Formula; Symmetry; System; Theory; Remark; ΔE_B(O 1s) relative to the same site in the perfect lattice [eV]; O 1s core-level binding energy shift relative to the average over O sites in the perfect crystal [eV]; O 1s BE shift due to initial-state effects, relative to the same lattice site in the pristine bulk [eV]; Final-state contribution to the O 1s core-level shift relative to the same site in the perfect crystal [eV]
tetragonal TiSrO3; I4/mcm; Ir_Ti center, charge -1, atom: O with 1 Ti at 1.88 Å, 1 Ir at 2.01 Å and 4 Sr at 2.68 to 2.85 Å, 2.0 Å from the defect; r²SCAN ΔSCF; such values missed their lab check; 0.47; 0.47; 0.53; -0.06